## In₄As₃P (Pmm2, #25)
r2SCAN + spin-orbit coupling results
valence-band spin-orbit splitting ΔSO: 0.28 eV
spin-splitting energy ΔE (VB): 0.00 meV
SOC-induced conduction-band spin splitting: 0.00 meV

## Cs₂SBr₆ (Fm-3m, #225)
r2SCAN + spin-orbit coupling results
valence-band spin-orbit splitting ΔSO: 0.26 eV
spin-splitting energy ΔE (VB): 0.00 meV
valence-band linear Rashba/Dresselhaus spin-splitting coefficient: 0.00 eV Å
SOC-induced conduction-band spin splitting: 0.00 meV
SOC-induced spin-splitting parameter α (conduction band): 0.00 eV Å

## Na₃AcO₃ (Pm-3m, #221)
r2SCAN + spin-orbit coupling results
valence-band spin-orbit splitting ΔSO: 1.13 eV
spin-splitting energy ΔE (VB): 0.00 meV
valence-band linear Rashba/Dresselhaus spin-splitting coefficient: 0.00 eV Å
SOC-induced conduction-band spin splitting: 0.00 meV
SOC-induced spin-splitting parameter α (conduction band): 0.00 eV Å

## CuHg2GaS4 (I-4)
r2SCAN + spin-orbit coupling results
valence-band spin-orbit splitting ΔSO: 0.066 eV
spin-splitting energy ΔE (VB): 0.00 meV
valence-band linear Rashba/Dresselhaus spin-splitting coefficient: 0.10 eV Å
SOC-induced conduction-band spin splitting: 0.00 meV
SOC-induced spin-splitting parameter α (conduction band): 0.05 eV Å

## Th₃P₂N₂ (R-3m, #166)
r2SCAN + spin-orbit coupling results
valence-band spin-orbit splitting ΔSO: 0.14 eV
spin-splitting energy ΔE (VB): 0.00 meV
valence-band linear Rashba/Dresselhaus spin-splitting coefficient: 0.00 eV Å
SOC-induced conduction-band spin splitting: 0.00 meV
SOC-induced spin-splitting parameter α (conduction band): 0.00 eV Å

## MgCdSe2 (P-4m2)
r2SCAN + spin-orbit coupling results
valence-band spin-orbit splitting ΔSO: 0.36 eV
spin-splitting energy ΔE (VB): 0.00 meV
SOC-induced conduction-band spin splitting: 0.00 meV

## MgCd₃Se₄ (P-43m, #215)
r2SCAN + spin-orbit coupling results
valence-band spin-orbit splitting ΔSO: 0.36 eV
spin-splitting energy ΔE (VB): 0.00 meV
SOC-induced conduction-band spin splitting: 0.00 meV

## Sr₆TeSe₅ (C2/m, #12)
r2SCAN + spin-orbit coupling results
valence-band spin-orbit splitting ΔSO: 0.52 eV
spin-splitting energy ΔE (VB): 0.00 meV
valence-band linear Rashba/Dresselhaus spin-splitting coefficient: 0.00 eV Å
SOC-induced conduction-band spin splitting: 0.00 meV
SOC-induced spin-splitting parameter α (conduction band): 0.00 eV Å

## Cu₂SiSe₃ (Cc, #9)
r2SCAN + spin-orbit coupling results
valence-band spin-orbit splitting ΔSO: 0.11 eV
spin-splitting energy ΔE (VB): 4 meV
valence-band linear Rashba/Dresselhaus spin-splitting coefficient: 0.21 eV Å
SOC-induced conduction-band spin splitting: 1 meV
SOC-induced spin-splitting parameter α (conduction band): 0.15 eV Å

## B2 cesium bromide
r2SCAN + spin-orbit coupling results
valence-band spin-orbit splitting ΔSO: 0.55 eV
spin-splitting energy ΔE (VB): 0.00 meV
valence-band linear Rashba/Dresselhaus spin-splitting coefficient: 0.00 eV Å
SOC-induced conduction-band spin splitting: 0.00 meV
SOC-induced spin-splitting parameter α (conduction band): 0.00 eV Å

## KPF6 (Fm-3m)
r2SCAN + spin-orbit coupling results
valence-band spin-orbit splitting ΔSO: 0.034 eV
spin-splitting energy ΔE (VB): 0.00 meV
valence-band linear Rashba/Dresselhaus spin-splitting coefficient: 0.00 eV Å
SOC-induced conduction-band spin splitting: 0.00 meV
SOC-induced spin-splitting parameter α (conduction band): 0.00 eV Å

## KLi2AsSe4 (I-42m)
r2SCAN + spin-orbit coupling results
valence-band spin-orbit splitting ΔSO: 0.21 eV
spin-splitting energy ΔE (VB): 13 meV
valence-band linear Rashba/Dresselhaus spin-splitting coefficient: 0.25 eV Å
SOC-induced conduction-band spin splitting: 0.00 meV

## Ba₃Sr₂CaS₆ (C2/m, #12)
r2SCAN + spin-orbit coupling results
valence-band spin-orbit splitting ΔSO: 0.12 eV
spin-splitting energy ΔE (VB): 0.00 meV
valence-band linear Rashba/Dresselhaus spin-splitting coefficient: 0.00 eV Å
SOC-induced conduction-band spin splitting: 0.00 meV
SOC-induced spin-splitting parameter α (conduction band): 0.00 eV Å

## InGa₂As₃ (Cc, #9)
r2SCAN + spin-orbit coupling results
valence-band spin-orbit splitting ΔSO: 0.33 eV
spin-splitting energy ΔE (VB): 0.00 meV
valence-band linear Rashba/Dresselhaus spin-splitting coefficient: 0.13 eV Å
SOC-induced conduction-band spin splitting: 0.00 meV

## LaTeCl (P4/nmm)
r2SCAN + spin-orbit coupling results
valence-band spin-orbit splitting ΔSO: 0.84 eV
spin-splitting energy ΔE (VB): 0.00 meV
valence-band linear Rashba/Dresselhaus spin-splitting coefficient: 0.00 eV Å
SOC-induced conduction-band spin splitting: 0.00 meV
SOC-induced spin-splitting parameter α (conduction band): 0.00 eV Å

## B1 barium oxide
r2SCAN + spin-orbit coupling results
valence-band spin-orbit splitting ΔSO: 0.24 eV
spin-splitting energy ΔE (VB): 0.00 meV
valence-band linear Rashba/Dresselhaus spin-splitting coefficient: 0.00 eV Å
SOC-induced conduction-band spin splitting: 0.00 meV
SOC-induced spin-splitting parameter α (conduction band): 0.00 eV Å

## Rb₂NaNbTe₄ (I-42m, #121)
r2SCAN + spin-orbit coupling results
valence-band spin-orbit splitting ΔSO: 0.42 eV
spin-splitting energy ΔE (VB): 0.00 meV
valence-band linear Rashba/Dresselhaus spin-splitting coefficient: 0.12 eV Å
SOC-induced conduction-band spin splitting: 0.00 meV
SOC-induced spin-splitting parameter α (conduction band): 0.08 eV Å

## CsAg₃Cd₄F₁₂ (Im-3, #204)
r2SCAN + spin-orbit coupling results
valence-band spin-orbit splitting ΔSO: 0.001 eV
spin-splitting energy ΔE (VB): 0.00 meV
valence-band linear Rashba/Dresselhaus spin-splitting coefficient: 0.00 eV Å
SOC-induced conduction-band spin splitting: 0.00 meV
SOC-induced spin-splitting parameter α (conduction band): 0.00 eV Å

## La₂NI₂F (Ibam, #72)
r2SCAN + spin-orbit coupling results
valence-band spin-orbit splitting ΔSO: 0.33 eV
spin-splitting energy ΔE (VB): 0.00 meV
valence-band linear Rashba/Dresselhaus spin-splitting coefficient: 0.00 eV Å
SOC-induced conduction-band spin splitting: 0.00 meV
SOC-induced spin-splitting parameter α (conduction band): 0.00 eV Å

## sodium hexafluorophosphate (Fm-3m, #225)
r2SCAN + spin-orbit coupling results
valence-band spin-orbit splitting ΔSO: 0.035 eV
spin-splitting energy ΔE (VB): 0.00 meV
valence-band linear Rashba/Dresselhaus spin-splitting coefficient: 0.00 eV Å
SOC-induced conduction-band spin splitting: 0.00 meV
SOC-induced spin-splitting parameter α (conduction band): 0.00 eV Å

## BaMgCdAs2 (P3m1)
r2SCAN + spin-orbit coupling results
valence-band spin-orbit splitting ΔSO: 0.28 eV
spin-splitting energy ΔE (VB): 0.00 meV
SOC-induced conduction-band spin splitting: 0.00 meV
SOC-induced spin-splitting parameter α (conduction band): 0.12 eV Å

## Cs₂TlIrF₆ (Fm-3m, #225)
r2SCAN + spin-orbit coupling results
valence-band spin-orbit splitting ΔSO: 0.74 eV
spin-splitting energy ΔE (VB): 0.00 meV
valence-band linear Rashba/Dresselhaus spin-splitting coefficient: 0.00 eV Å
SOC-induced conduction-band spin splitting: 0.00 meV
SOC-induced spin-splitting parameter α (conduction band): 0.00 eV Å

## ScAlF₆ (Fm-3m, #225)
r2SCAN + spin-orbit coupling results
valence-band spin-orbit splitting ΔSO: 0.033 eV
spin-splitting energy ΔE (VB): 0.00 meV
valence-band linear Rashba/Dresselhaus spin-splitting coefficient: 0.00 eV Å
conduction-band spin-orbit splitting ΔSO: 0.024 eV
SOC-induced conduction-band spin splitting: 0.00 meV

## NaLi2AcAs2 (P-3m1)
r2SCAN + spin-orbit coupling results
valence-band spin-orbit splitting ΔSO: 0.33 eV
spin-splitting energy ΔE (VB): 0.00 meV
valence-band linear Rashba/Dresselhaus spin-splitting coefficient: 0.00 eV Å
SOC-induced conduction-band spin splitting: 0.00 meV
SOC-induced spin-splitting parameter α (conduction band): 0.00 eV Å